First-principles data

Task: estimate the ωB97M-V//ωB97X-D3(BJ) result for gaseous NbBr3⁻ (quartet, anion of: niobium tribromide) (remark: the doublet is spin-contaminated, so the true gap may differ much).
Answer: electronic energy difference E(doublet) − E(quartet) 0.55 eV